Calculated properties

crystal  system  method  remark  Bader effective charge of iridium in the ground state [e]  Bader charge on Ir in the core-hole state, including the charge of the hole [e]
clean (111) surface of iridium  surface Ir atom (bonded to 9 Ir, and to O of the adsorbate; level with the adsorbate-free surface's top heavy atom) beside intact adsorbed H2O2, coverage 0.98 per nm²  r2SCAN on r2SCAN+rVV10 geometries  at best metastable, as a reacted form is lower  0.10  -0.06